Calculated properties

[r2SCAN + harmonic transition-state theory] Nb4N3 in I4/mmm, No. 139, migration of the B interstitial, B displaces a lattice N atom and takes its site en route, slowest direction [001] (remark: not checked against measurements; a lower path may have been missed): log10 of the diffusivity in m²/s (100 °C) = -67.3, log10 of the diffusivity in m²/s (400 °C) = -39.4, log10 of the diffusivity in m²/s (800 °C) = -26.4, activation energy of diffusion (Arrhenius slope at 400 °C) = 4.64 eV, log10 of the diffusion prefactor D0 in m²/s (400 °C) = -4.6
[rev-vdW-DF2] O3/Rh(211) precovered with hfac at a density of 1.7 nm⁻², 1.78 nm² cell, hfac: hexafluoroacetylacetonate (remark: it may split as it lands; the layer has a lower arrangement that the search missed; the search may have missed a lower arrangement of the layer): shortest bond from adsorbate O to surface Rh = 1.93 Å, longest O-O bond length within the adsorbate = 1.40 Å
[PBE0-D3(BJ)] the gas-phase reaction Ti(CF3)(OMe)3 → Ti(OMe)3 + CF3: reaction entropy at 298 K and 1 bar = 192 J/(mol K)
[DD-PBE0] interstitial H in amorphous In-Ga-Sn-Zn oxide (In:Ga:Sn:Zn = 2:1:1:2) (remark: a learned potential made the glass; not checked against measurements; some of its traps are shallow in r2SCAN, and may ionise in a larger cell): standard deviation over sites of the transition level (+1/-1) = 0.22 eV, standard deviation over sites of the transition level (+1/-1, after any downhill hop at each charge) = 0.23 eV
[HSE06+D3(BJ)] O vacancy near the interface between amorphous SiO2 and monolayer MoS2, SiO2 on top, 4.5 Å into the amorphous SiO2 from interface 1, total charge 0, reaction: Si-Si + H2 → Si-H + H-Si (remark: one path at one site in one model; may include a change elsewhere in the stack; not checked against measurements): energy of the initial state relative to the neutral site alone and H2 in the gas = -0.14 eV, energy of the transition state relative to the neutral site alone and H2 in the gas = 2.55 eV, energy of the final state relative to the neutral site alone and H2 in the gas = -0.28 eV
[PBE0-D3(BJ)/SMD//B3LYP-D4] Ti–O bond cleavage in TiF3-OTi(OH)3 (a cluster model of TiO2) by HF together with H3O⁺ in aqueous solution, route starting with metal binding of the new group, in 1 M pre-associated etchant with 3 extra explicit solvent waters (remark: this method missed its lab check; the change with temperature is unreliable; the metal has fewer neighbors than in many solids, so may react far more easily than its film; the metal may hold too few waters; ωB97M-V's barriers on metals are below measured ones; forms with a further bridge, which can be much lower, were left out): log10 of the Eyring rate per bond in s⁻¹ (80 °C, 1 mol/L of preassociated etchant) = 5.5
[LAK ΔSCF on r2SCAN geometries] a-InGaO (In:Ga = 1:1), O atom (neighbours Ga at 1.88 Å (which has 4 O), Ga at 1.98 Å (5 O), In at 2.20 Å (5 O), In at 2.61 Å (5 O); 2.25 Å from the defect) at an O vacancy (charge 0; the missing O was bonded to 3 In and 1 Ga; nearest metals In at 1.7 Å, In at 2.0 Å, In at 2.4 Å, Ga at 2.4 Å and Ga at 3.4 Å) (remark: not checked against measurements; a learned potential made the glass): core-level O 1s binding-energy shift (relative to its element's mean in the defect-free film) = -0.14 eV
[HSE06 hybrid DFT] rutile SnO2 in P42/mnm, No. 136, diffusion of the Ge_Sn-Vac_Sn complex, path: the lowest for long-range travel, charge -4 (remark: depends on the cell's size; not checked against measurements): migration barrier = 2.64 eV